First-principles data

With r2SCAN, we obtain for Ti₂₄N₃₁ in C2/m an energy of formation of -1.68 eV/atom.
With r2SCAN, we obtain for AlZr3Si2Se3 in Pmm2 an energy of formation of -1.15 eV/atom.
Calculations on CeTh₇O₁₆ in C2/m with r2SCAN yield an energy of formation of -4.13 eV/atom.
With r2SCAN, we obtain for Tc5FeRh2 in Amm2 an energy of formation of -0.09 eV/atom.
Calculations on perovskite-type YRh3B in Pm-3m with PBEsol yield an energy of formation of -0.78 eV/atom.
Calculations on LiVO₂(OH)₂ in P2₁ with r²SCAN+rVV10 yield an energy of formation of -1.95 eV/atom.
Calculations on TaMo₅HTe₆I₂ in P3₁ with r2SCAN yield an energy of formation of -0.33 eV/atom.
Calculations on Cu₅PdSe₄ in P4̄ with r2SCAN yield an energy of formation of -0.21 eV/atom.
With r²SCAN+U, we obtain for GdZn7Ni12O31F in Cm an energy of formation of -1.18 eV/atom.
Calculations on CdIn₄Sb₄S in R3m with r²SCAN+rVV10 yield an energy of formation of -0.28 eV/atom.
Calculations on ZnSbO₃Cl in R3̄ with r²SCAN+rVV10 yield an energy of formation of -1.42 eV/atom.
With r²SCAN+rVV10, we obtain for BiTaMo₂O₁₁ in R3 an energy of formation of -1.99 eV/atom.